Computed values

Task: estimate the PBEsol on HSE06 bands with spin–orbit coupling result for B3N2P in I-4m2, no. 119 (remark: doubtful).
Answer: μh (300 K, directional average) 118.9 cm2/V·s, μh in the basal plane at 300 K 159.3 cm2/V·s and μh (300 K, perpendicular to the strained plane) 159.3 cm2/V·s

Task: estimate the PBEsol on HSE06 bands with spin–orbit coupling result for TiSi3C4 in P-4m2, no. 115.
Answer: μh (300 K, directional average) 278.9 cm2/V·s, μh in the basal plane at 300 K 246.8 cm2/V·s, μh along c at 300 K 343.1 cm2/V·s, hole mobility at 300 K averaged over directions in the strained plane 246.8 cm2/V·s and μh (300 K, perpendicular to the strained plane) 343.1 cm2/V·s

Q: What does PBEsol on HSE06 bands with spin–orbit coupling give for Al2AsSb in P-4m2, no. 115 (-0.75% biaxial strain in the (001) plane) (remark: doubtful)?
A: The μh (300 K, directional average) is 617.2 cm2/V·s, the hole mobility at 300 K averaged over directions in the strained plane is 709.0 cm2/V·s and the μh (300 K, perpendicular to the strained plane) is 433.7 cm2/V·s.

Q: What does PBEsol on HSE06 bands with spin–orbit coupling give for AlBNAs in R3m, no. 160 (-2% biaxial strain in the (0001) plane) (remark: doubtful)?
A: The μh (300 K, directional average) is 292.8 cm2/V·s, the hole mobility at 300 K averaged over directions in the strained plane is 425.5 cm2/V·s and the μh (300 K, perpendicular to the strained plane) is 27.45 cm2/V·s.

Task: estimate the PBEsol on HSE06 bands with spin–orbit coupling result for zinc-blende HfC in F-43m (remark: doubtful).
Answer: μh (300 K, directional average) 146.9 cm2/V·s

Task: estimate the PBEsol on HSE06 bands with spin–orbit coupling result for GaBP2 in P-4m2, no. 115 (+3% biaxial strain in the (001) plane).
Answer: μh (300 K, directional average) 559.4 cm2/V·s and hole mobility at 300 K averaged over directions in the strained plane 531.9 cm2/V·s

Task: estimate the PBEsol on HSE06 bands with spin–orbit coupling result for cubic Mg2Si (remark: doubtful).
Answer: μh (300 K, directional average) 154.3 cm2/V·s, μp (∥ stress, 300 K) 154.3 cm2/V·s and average μh normal to the stress axis at 300 K 154.3 cm2/V·s
Experimentally, it has a hole mobility of 70 cm²/(V s) (antifluorite, 298 K).

Q: What does PBEsol on HSE06 bands with spin–orbit coupling give for PbTiO3 in P4mm, no. 99?
A: The μh (300 K, directional average) is 82.47 cm2/V·s, the μh in the basal plane at 300 K is 103.1 cm2/V·s, the μh along c at 300 K is 41.28 cm2/V·s, the hole mobility at 300 K averaged over directions in the strained plane is 103.1 cm2/V·s and the μh (300 K, perpendicular to the strained plane) is 41.28 cm2/V·s.

Q: What does PBEsol on HSE06 bands with spin–orbit coupling give for AlBAs2 in R3m, no. 160 (remark: doubtful)?
A: The μh (300 K, directional average) is 632.4 cm2/V·s, the μh in the basal plane at 300 K is 851.4 cm2/V·s and the μh along c at 300 K is 194.4 cm2/V·s.